Simulation summary

r²SCAN run on Zr2Ni2AlBi (space group No. 122) finished: ab-plane effective electron mass = 0.58 m_e, electron effective mass along the c axis = 0.98 m_e
r²SCAN run on KBiP2S6 (space group No. 4) finished: electron effective mass along b = 2.4 m_e, electron effective mass me* at 2° from a = 6.6 m_e, electron effective mass me* at 2° from the (001) normal = 28 m_e
r2SCAN+rVV10 run on Li2CaThCl8 (space group P-1) finished: conduction-band effective mass at 6° from [01−1] = 45 m_e
r2SCAN+rVV10 run on PbReO4Cl (space group No. 12) finished: electron effective mass along b = 2.6 m_e, me* at 6° from c = 3.4 m_e, electron effective mass at 6° from the normal to the bc plane = 5.4 m_e
r2SCAN+rVV10 run on Ag2TeBr6 (space group No. 148) finished: ab-plane effective electron mass = 3.3 m_e, electron effective mass along the c axis = 1.4 m_e
r²SCAN run on Ag2BiSbS4 (space group No. 74) finished: a-axis electron effective mass = 0.24 m_e, electron effective mass along the c axis = 0.30 m_e, electron effective mass along b = 0.35 m_e
r²SCAN run on CuAuF5 (space group No. 2) finished: me* at 26° from c = 1.3 m_e, me* at 26° from b = 2.2 m_e
r2SCAN+rVV10 run on C5H15NO6P2 (space group P-1) finished: electron effective mass me* at 9° from the (001) normal = 0.64 m_e, effective mass of electrons (11° from the normal to the a–c plane) = 0.84 m_e, electron effective mass me* at 6° from a = 1.0 m_e
r²SCAN run on K2Sc2NpO6 (space group No. 12) finished: electron effective mass along b = 3.3 m_e, electron effective mass me* at 3° from a = 5.5 m_e, electron effective mass me* at 3° from the (001) normal = 37 m_e
r²SCAN run on Na2PtIr2S6 (space group No. 12) finished: conduction-band effective mass at 13° from [101] = 0.75 m_e, electron effective mass along b = 0.82 m_e, conduction-band effective mass at 8° from [10−1] = 1.1 m_e
r²SCAN run on Na5GdMo4O16 (space group No. 88) finished: ab-plane effective electron mass = 4.5 m_e, electron effective mass along the c axis = 8.3 m_e
r²SCAN run on NaGd(SeO4)2 (space group No. 2) finished: conduction-band effective mass at 18° from [110] = 4.6 m_e, me* at 4° from c = 5.2 m_e, conduction-band effective mass at 13° from [1−10] = 5.9 m_e